SCAN+rVV10 run on Ga2Ir2YMg (space group P-3m1), +2% (0001) biaxial strain, out-of-plane dimension fixed finished: calculated E_g = 0.0 eV